Computed values

Compound  Space group  Functional  Remark  Result
CaZnGa3  I-4m2  DFT (r2SCAN)  -  electron-phonon resistivity at 300 K 13.4 micro-ohm cm
BeAl2SiN4  I-42m  DFT (PBEsol)  doubtful  harmonic average of the effective mass of holes over crystal directions 0.714 m0